Compound; Symmetry; Case; Theory; Result
CaIr2SiP; I4mm; lattice parameters set to CaCo2SiP values; r²SCAN; resistivity times mean free path, ρλ (along c) 11.57 10⁻¹⁶ Ω m²
AgPt; P4/nmm; lattice parameters set to RuPt values; GGA-PBEsol; resistivity times mean free path, ρλ (along c) 15.08 10⁻¹⁶ Ω m²
IrPd2NiGe2; P-4m2; -; r²SCAN; resistivity times mean free path, ρλ (along c) 21.15 10⁻¹⁶ Ω m²
ScPdAg; P63/mmc; -; r²SCAN; resistivity times mean free path, ρλ (along c) 12.45 10⁻¹⁶ Ω m²
CaRhP; P63/mmc; -; r²SCAN; resistivity times mean free path, ρλ (along c) 34.52 10⁻¹⁶ Ω m²
LaNiSb; P63/mmc; -; r²SCAN; resistivity times mean free path, ρλ (along c) 82.91 10⁻¹⁶ Ω m²
LaY4Cd; P4/mmm; -; r²SCAN; resistivity times mean free path, ρλ (along c) 28.00 10⁻¹⁶ Ω m²
GaZn5; P-3m1; lattice parameters set to GaAl5 values; GGA-PBEsol; resistivity times mean free path, ρλ (along c) 6.596 10⁻¹⁶ Ω m²
PtPdNi2Si2; P3m1; -; r²SCAN; resistivity times mean free path, ρλ (along c) 12.16 10⁻¹⁶ Ω m²
GePdNi2Si2; P4mm; -; r²SCAN; resistivity times mean free path, ρλ (along c) 13.26 10⁻¹⁶ Ω m²
Au2Al3; P-3m1; on the lattice of Pt2Al3; GGA-PBEsol; resistivity times mean free path, ρλ (along c) 16.38 10⁻¹⁶ Ω m²
In2AlNSb2; P3m1; at p = 6 GPa; r²SCAN; resistivity times mean free path, ρλ (along c) 78.69 10⁻¹⁶ Ω m²
BaAg2P2; I4/mmm; lattice parameters set to BaCu2P2 values; r²SCAN; resistivity times mean free path, ρλ (along c) 16.40 10⁻¹⁶ Ω m²
BaZnSn; P63/mmc; -; r²SCAN; resistivity times mean free path, ρλ (along c) 196.6 10⁻¹⁶ Ω m²
LaYSbC2; I4mm; lattice parameters set to LaYSbO2 values; r²SCAN; resistivity times mean free path, ρλ (along c) 15.40 10⁻¹⁶ Ω m²
Mo3Rh2Pt; P4/mmm; -; GGA-PBEsol; "resistivity times mean free path, ρλ (along c) 14.03 10⁻¹⁶ Ω m²; Poisson's ratio (Hill average) 0.268; longitudinal speed of sound in a polycrystal 6.282 km/s; transverse speed of sound in a polycrystal 3.537 km/s; elastic Debye temperature 480.9 K"